DFT results

Compound, Space group, Case, Method, Remark, Result, measured
Al8 Cu1 Mo1 Ta1, Cm, "neutral antisite Cu on the Al sublattice (CuAl) (next to 8 Al, 1 Mo and 3 Ta), supercell size: 33 atoms, reference: pure elements", HSE06, doubtful: it includes the strain energy of another functional's geometry, defect formation enthalpy ΔHf 0.62 eV, -
Au2 Pd5 Zn2, C2/m, "(010) slab, film thickness 4.0 Å", HSE06, -, workfunction 4.97 eV, -
L12 MnPt3, -, "substitutional Ir on the Pt site (IrPt), 4.17% Ir substitution", PBEsol, -, density of states within about 0.4 eV of the Fermi energy 0.859 states/eV per atom; spin polarisation in the vicinity of the Fermi level 39.62 %; total spin moment per cell 32.8 μB; maximum atom-resolved spin moment 3.773 μB, -
O4 Pb3, Pbam, -, HSE12s, -, calculated max. energy gap near EF 2.102 eV; calculated electronic gap between occupied and empty levels 2.102 eV, O4 Pb3 (P42/mbc): band gap 2.1 eV (diffuse reflectance spectroscopy)